First-principles data

Q: What does PET-OMAD-S+D3(BJ) (machine-learned potential) give for a sheet of Ga3TeSe2 (remark: doubtful: the cell and its end members may not have kept one structure)?
A: The mixing enthalpy ΔH_mix with respect to GaSe and GaTe in the same 2D structure is 5.020 meV atom⁻¹.